With r2SCAN on r2SCAN+rVV10 geometries, we obtain for a free-standing (111) film of 5 cation layers cut from cubic (Fm-3m) HfO2 (with 2 × (O replaced by 2 F) on each face per 44 Å² cell) (remark: not checked against measurements; the film left that phase as it relaxed, and what it became depends on the search; the bare film was held to its symmetry) a reaction energy ΔEr of the pristine film with HF, releasing H₂O, per O replaced by 2 F (negative if favourable) of -2.527 eV.